W₃Lu₂O₁₂ in Pm was studied in r2SCAN meta-GGA, where its ΔEf equals -2.77 eV atom⁻¹. Within r2SCAN meta-GGA, Hf₃PbO₈ in P2 is found to have an effective mass of electrons of 1.43 mₑ. Ga₂ZnSiAs₄ in I-42m (wavelength: 681, thickness: 600, diameter: 5, bias: 1.2, gap: HSE06, bands: hse06) was studied in AMSET (on HSE06's bands), where its electron mobility in the photodiode equals 1543.9 cm² V⁻¹ s⁻¹ and its μp in the photodiode equals 315.9 cm² V⁻¹ s⁻¹. The (11-24) surface of KBaBi in P63/mmc was studied in r2SCAN+rVV10, where its γ_surf equals 0.48 J/m². Ga₂Cu₂Co in I4/mmm was studied in r2SCAN meta-GGA, where its V/N equals 12.2 A^3/atom. Within r2SCAN+rVV10, a (112) slab of SiTeSe in I2₁2₁2₁ is found to have a γ_surf of 0.57 J/m². TcNbN in P4/nmm (spin-orbit: if heavy) was studied in r2SCAN with the coupling to phonons, where its electronic heat capacity coefficient calculated with r2SCAN, after any correction for spin-orbit interaction equals 5.54 mJ/(mol K²). SnGeTe₂ in Fd-3m was studied in r2SCAN+rVV10, where its modulus of rigidity (G) equals 39 GPa and its tensile modulus equals 93 GPa.